| compound | system | method | Seebeck coefficient α for a doping density of 1e+18/cm³ at 300 K [μV/K] | Seebeck coefficient α for a doping density of 1e+19/cm³ at 300 K [μV/K] | Seebeck coefficient α for a doping density of 1e+20/cm³ at 300 K [μV/K] |
|---|---|---|---|---|---|
| pyrochlore AgSbO$_{3}$ | electrons in the conduction band | HSE06+SOC | -323 | -143 | -38 |